SrVO₂(SeO₃)F (space group Pbca, no. 61), v(O), site 8c at 0.13 0.61 0.39 | HSE06 hybrid DFT (remark: further charges may be stable) | transition level above valence band (+2/+1) 2.16 eV | transition level below conduction band (+2/+1) 2.33 eV | transition level above valence band (+1/0) 2.50 eV | transition level below conduction band (+1/0) 1.98 eV
(010)-oriented C₂₄H₂₂Na₂O₁₂P₄ surface (space group P-1, no. 2), terminated by O (out of CO), with H beneath, from the bulk band edges | r2SCAN+rVV10 | ionization energy 6.8 eV
(010)-oriented AlVO₄ surface (space group P-1, no. 2), O-terminated, with AlO (out of Al₂VO₂), V, O, O and O beneath, from the bulk band edges | HSE06 hybrid DFT | electron affinity 4.4 eV
(10-10)-oriented Ba₂CaTe₃ surface (space group P-3m1, no. 164), BaTe-terminated, with CaTe beneath, from the bulk band edges | HSE06 hybrid DFT | ionization energy 5.2 eV
GaAl2N3 (space group Cm), N on Al's site, site 2a at 0.67 0 0.33, in the growth that favours it most | r2SCAN with HSE06 band edges (remark: further charges may be stable) | formation energy with Fermi level at valence band top (charge +2) 5.89 eV | formation energy with Fermi level at valence band top (charge +1) 6.87 eV | formation energy with Fermi level at valence band top (charge 0) 9.17 eV | formation energy with Fermi level at valence band top (charge -1) 11.79 eV | formation energy with Fermi level at valence band top (charge -2) 15.70 eV
triclinic CaGe₂O₅, Ge(Ca) | r2SCAN with HSE06 band edges (remark: further charges may be stable) | transition level above valence band (+2/0) 1.96 eV | transition level below conduction band (+2/0) 2.67 eV
(111)-oriented L12 Mn₃Rh surface, Mn₃Rh-terminated, with Mn₃Rh beneath | r2SCAN meta-GGA | outer atoms move out from slab middle (Rh) -0.12 Å
(0001)-oriented CuAsO₃ surface (space group R-3, no. 148), terminated by a half layer of As, with 3 O beneath | r2SCAN meta-GGA | work function 5.2 eV